Simulation summary

## RhAl (Pm-3m, #221), vacancy-mediated migration of Ni, on Al's site, paired with a vacancy of Al
RPBE on r²SCAN geometries results
remark: not checked against measurements
solute–vacancy binding enthalpy at 0 K (positive when the pair is bound): -0.17 eV

## TaN (P-62m), Ni migration by the vacancy mechanism, on Ta's site, paired with a vacancy of Ta
r2SCAN results
remark: not checked against measurements; may not be converged with the cell's size
solute–vacancy binding enthalpy at 0 K (positive when the pair is bound): -0.25 eV

## NbSi$_2$ (P6$_2$22, #180), vacancy-mediated migration of Ni, on Si's site, paired with a vacancy of Si
r2SCAN results
remark: not checked against measurements
solute–vacancy binding enthalpy at 0 K (positive when the pair is bound): 0.06 eV

## Ni2Si (Pnma), Zr migration by the vacancy mechanism, on Ni's site, paired with a vacancy of Ni, axes b < a < c
r2SCAN results
remark: not checked against measurements
solute–vacancy binding enthalpy at 0 K (positive when the pair is bound): 0.46 eV